Calculated properties

MgCe (space group Pm-3m), +2.4% [001] uniaxial strain
functional: MS2
remark: doubtful
electronic density of states near the Fermi level (within about 0.2 eV): 1.593 states/eV per atom